Simulation summary

r²SCAN+SOC gives the (100) TiPt₅ surface [Cmmm, no. 65] (film thickness 9.7 Å) a calculated energy band gap of 0.00 eV.
HSE06 predicts that a slab model of the (010) surface of Ir₂MnTe₆ (~8 Å thick, indexed on the ordered crystal's axes, outermost Ir replaced by Ru) has a calculated energy band gap of 0.00 eV.
HSEsol gives the (101̄1) PtAg surface [R3̄m, no. 166] (film thickness 4.8 Å) a calculated energy band gap of 0.00 eV.
PBEsol gives the (001) CsAuSe₃ surface [C2/c, no. 15] (film thickness 7.1 Å) a calculated energy band gap of 1.37 eV.
HSE06 predicts that the (112̄0) CoPt₂Ni surface [R3̄m, no. 166] (film thickness 12.0 Å) has a calculated energy band gap of 0.00 eV.
HISS predicts that the (110) surface of SrY4In5 [P4/mmm] (10.6 Å film) has a calculated energy band gap of 0.00 eV.
optB88-vdW gives the (110) Sc₅Ru₄Rh surface [P4/mmm, no. 123] (film thickness 6.7 Å) a calculated energy band gap of 0.00 eV.
vdW-DF3-opt1 gives the (11-20) surface of BaNiCu2 [R-3m] (8.3 Å film) a calculated energy band gap of 0.00 eV.
HISS gives Cd3Zn2SeTe4 [Imm2] a calculated energy band gap of 1.87 eV.
r²SCAN gives Co₄Ge₆SnSi [Cm, no. 8] a calculated energy band gap of 0.00 eV.
HSE06 gives the (001) SrNiSi surface [P2₁3, no. 198] (film thickness 9.4 Å) a calculated energy band gap of 0.00 eV.
HSE06+D3(BJ) gives a two-dimensional (2D) nanosheet of TaWS₄ [Pmmn, no. 59] (2L) a calculated energy band gap of 0.00 eV.
HSE06+D3 gives a two-dimensional (2D) nanosheet of AuPS₂ [Pm, no. 6] (layer number N = 1) a calculated energy band gap of 1.70 eV.
HSE06 gives PdIn [C2/m, no. 12] a calculated energy band gap of 0.00 eV. In experiments on PdIn (B2, Pm-3m), the band gap is 0 eV (a metal, no gap).
HSE06 predicts that the (112̄0) ZnAlPS surface [R3m, no. 160] (film thickness 9.6 Å) has a calculated energy band gap of 2.56 eV.
HSE06 predicts that TiTaNbRh [P4mm] has a calculated energy band gap of 0.00 eV.